{"compound": "amorphous HfO2 with an unpassivated surface", "system": "reaction Hf(Me2amd)2* + H(Me2amd)(g) → Hf(Me2amd)3* + H* (on O) (Me2amd = N,N'-dimethylacetamidinate) at a top Hf atom (originally bonded to 5 O), surface unit cell of 1.19 nm²", "method": "ωB97M-V//r2SCAN+rVV10", "remark": "not checked against measurements; a state may be metastable; crowded by its periodic images; one patch of a glass that a learned potential made; the last uptake includes an O atom's return to its site", "reaction energy of the ligand's uptake [eV]": -1.07}
{"compound": "wurtzite-type ZnO(10-10), clean surface", "system": "reaction ZnCl2* + pyridine(g) → ZnCl2(py)* (py = pyridine) at a top Zn atom (originally bonded to 3 O), surface unit cell of 1.34 nm²", "method": "RPBE//r2SCAN+rVV10", "remark": "not checked against measurements; a state may be metastable", "reaction energy of the ligand's uptake [eV]": -0.30}
{"compound": "SnF4(001) surface", "system": "reaction Sn(hfac)* + F* + Hhfac(g) → Sn(hfac)2* + HF(g) at a top Sn atom (originally bonded to 6 F), surface unit cell of 1.65 nm²", "method": "HSE06-D3(BJ)//r2SCAN+rVV10", "remark": "not checked against measurements", "reaction energy of the ligand's uptake [eV]": 0.55}
{"compound": "fluorinated monoclinic ZrO2(-111), with 18.0 F per nm²", "system": "reaction Zr* + F* + H2(g) → ZrH* + HF(g) at a top Zr atom (originally bonded to already come out onto the surface, 6.4 Å from its site, and has 6 F), in a rebuilt form of the surface, 1.33 nm² cell", "method": "RPBE//r2SCAN+rVV10", "remark": "not checked against measurements; includes a rearrangement of the surface; the surface has many rebuilt forms, and lower ones may exist; the surface is metastable, as it has a lower form", "reaction energy of the ligand's uptake [eV]": 3.50}
{"compound": "fivefold-coordinated site on ScF3(100)", "system": "reaction Sc(Me2amd)2* + F* + H(Me2amd)(g) → Sc(Me2amd)3* + HF(g) (Me2amd = N,N'-dimethylacetamidinate) at a top Sc atom (originally bonded to 5 F), surface unit cell of 1.62 nm²", "method": "RPBE//r2SCAN+rVV10", "remark": "not checked against measurements; a state may be metastable; crowded by its periodic images; includes a rearrangement of the surface", "reaction energy of the ligand's uptake [eV]": 2.71}
{"compound": "bare amorphous Al2O3", "system": "reaction AlCl3* + TMEDA(g) → AlCl3(TMEDA)* (TMEDA = tetramethylethylenediamine) at a top Al atom (originally bonded to 3 O), 1.11 nm² cell", "method": "HSE06-D3(BJ)//r2SCAN+rVV10", "remark": "not checked against measurements; a state may be metastable; one patch of a glass that a learned potential made", "reaction energy of the ligand's uptake [eV]": -1.06}
{"compound": "α-AlF3(01-12) with one added AlF3 unit", "system": "reaction Al* + F* + HCl(g) → AlCl* + HF(g) at the added Al atom (originally bonded to 5 F), 1.92 nm² cell", "method": "RPBE//r2SCAN+rVV10", "remark": "not checked against measurements", "reaction energy of the ligand's uptake [eV]": 0.30}
{"compound": "HfF4(100)", "system": "reaction Hf(C2H5)* + F* + C2H6(g) → Hf(C2H5)2* + HF(g) at a top Hf atom (originally bonded to 6 F), 1.52 nm² cell", "method": "RPBE//r2SCAN+rVV10", "remark": "not checked against measurements", "reaction energy of the ligand's uptake [eV]": 2.92}